{"formula": "gas-phase dissociation GeMe2 → GeMe + CH3", "xc": "PBE0-D3(BJ)//ωB97X-D3(BJ)", "remark": "not checked against measurements; a structure keeps a stray imaginary mode", "bond dissociation energy at 0 K [eV]": 2.67}
{"formula": "platinum silicide (PtSi)", "sg": "No. 62", "case": "Si randomly substituted for Pt, c = 3.0/100 per lattice site, or 6% relative to Pt sites only", "xc": "PBEsol", "remark": "the perfect host distorts too; many defects may have changed form on relaxing", "density [g/cm³]": 11.8, "volume change from the perfect crystal with as many sites (uncertain by 0.5 points or more) [%]": 0.6}
{"formula": "bare W(110)", "case": "reaction MoCl5 → MoCl4* + Cl* at a full inhibitor layer of CF3COOH (bound by CF3COOH → C2OF3* + O* + ½ H2; 3.4 per nm²), less one molecule per cell,, 1.48 nm² cell", "xc": "r2SCAN+rVV10", "remark": "not checked against measurements; from a constrained structure, not a true saddle", "transition-state energy (relative to the separated reactants) [eV]": -3.00, "shift of the transition-state energy by the inhibitor (inhibited less uninhibited surface, each at its best site) [eV]": 3.76}
{"formula": "indium phosphide (InP)", "case": "P monovacancy, μ_tot(q = +3) = 0 μB, μ_tot(q = +2) = 1 μB", "xc": "HISS", "remark": "one charge is never the lowest (negative U); such values missed their lab check", "emission width at 0 K (electron capture at charge +3) [eV]": 0.15}